Computed values

- hexagonal GaP₃Y₂ (space group P6̄m2, no. 187): PBEsol (remark: doubtful) mean density of states in a window of roughly ±0.2 eV centred on EF 0.298 states/eV per atom
- cubic MnTi₃ (space group Pm3̄m, no. 221): AM05 mean density of states in a window of roughly ±0.2 eV centred on EF 1.700 states/eV per atom, average Fermi velocity 2.810 10⁵ m/s, spin polarisation near the Fermi level 0.34 %, highest spin magnetic moment among all atomic sites 2.195 μ_B